Calculated properties

With DFT-r2SCAN, we obtain for O substituted for the threefold-coordinated N of a dangling bond backed by three Ga, near the interface of SiO2 with the polar faces of Al0.25Ga0.75N (interface 2 (SiO2 on N-polar Al0.25Ga0.75N(000-1)), 1.1 Å into the Al0.25Ga0.75N) (remark: one site in one model; not checked against measurements) a ΔE of passivation with O2 and N2 molecular references at EF = E_midgap(Al0.25Ga0.75N), negative = exothermic of -4.26 eV.
Calculations on Hf on La's site next to a vacancy of La in hexagonal La2O3 [P-3m1] (charge -1, spin 1/2, about C1 symmetry, nucleus: La with 7 O at 2.35 to 2.77 Å, 2.5 Å from the atom with the most spin) with DFT-HSE06 (remark: this charge is never the stable one; not fully relaxed; the isotropic part lacks core polarization) yield a ¹³⁹La A-tensor principal component (smallest in magnitude) of 19.8 MHz, a middle eigenvalue of the ¹³⁹La hyperfine interaction tensor (ordered by absolute value) of 20.2 MHz and a principal ¹³⁹La hyperfine coupling of largest magnitude of 70.6 MHz.
With HSE06 on r2SCAN geometries, we obtain for O_i at the 90° Ga-core Shockley partial in cubic gallium arsenide [F-43m] (Burgers vector 1/6⟨112⟩, line along ⟨110⟩, glide plane (111), core structure: glide set, with the double-period reconstruction, one defect per 16.0 Å of line) (remark: not checked against measurements; includes the potential of a charged line, which depends on the cell) a charge transition level ε(+2/0) at the dislocation core, relative to the bulk VBM of 0.77 eV.
With r2SCAN+rVV10, we obtain for the band of the Hf-O stretch of OH bonded to Hf (mixed with the antisymmetric Hf-O stretch of O bonded to two Hf; one mode per cell) at the reacting site after the step Hf-O-H* + HfCl4 → Hf-O-HfCl3* + HCl (earlier: HfCl4 binds at O-H and loses Cl as HCl, then H2O replaces the grafted group's Cl with OH, releasing HCl (three times)) on α-cristobalite SiO2(101) with 4.9 single silanols per nm² (1.6 nm² cell) (remark: not checked against measurements; the product may have lower forms; less sure, as it couples to atoms that were held) an infrared intensity I⊥ (per cell, field perpendicular to the surface plane) of 3.6 km/mol.